compound	system	theory	remark	isotropic ¹H hyperfine coupling [MHz]	principal ¹H hyperfine value (smallest in size) [MHz]	principal ¹H hyperfine value (middle in size) [MHz]	principal ¹H hyperfine value (largest in size) [MHz]
low-density amorphous InGaZnO4 (5.24 g/cm³)	H atom (neighbours Zn at 1.76 Å (which has 4 O); nearest O at 2.39 and 2.56 Å) with the most spin in its sphere at interstitial H (charge 0; as H on metal; nearest metals Zn at 1.8 Å, Ga at 3.1 Å, Zn at 3.2 Å, In at 3.2 Å and In at 3.3 Å)	HSE06 on r²SCAN geometries	a learned potential made the glass; this form is never the stable one in HSE06	1113	1109	1114	1115